DFT results

At the B3LYP-D4/C-PCM with 12 explicit outer waters level, the aqueous species Ru(CH4N2S)(H2O)5³⁺ (octahedral, doublet, ligand bound by 1 S; ligand, in any protonation state: thiourea) shows a Ru–S(ligand) distance (mean) of 2.306 angstrom, a mean Ru–O(aqua) distance of 2.084 angstrom, a number of hydrogen bonds accepted from the solute by outer-shell water molecules of 10 and a number of solute–outer water hydrogen bonds with the solute as acceptor of 0.00.